{"formula": "Ta2PbSiGe4", "sg": "P-42m", "case": "+2% isotropic strain within the (001) plane", "xc": "DFT-PBE", "electronic density of states near the Fermi level (within about 0.2 eV) [states/eV per atom]": 0.680, "strain energy per atom [meV per atom]": 2.663, "mean in-plane stress σ∥ (positive = tensile) [GPa]": 0.756}
{"formula": "HfMoSe3Te", "sg": "P3m1", "case": "sheared by +2.25% between the [11-20] and [0001] axes", "xc": "optB88-vdW", "electronic density of states near the Fermi level (within about 0.2 eV) [states/eV per atom]": 0.308, "strain energy per atom [meV per atom]": 0.263, "shear stress σs [GPa]": 0.159}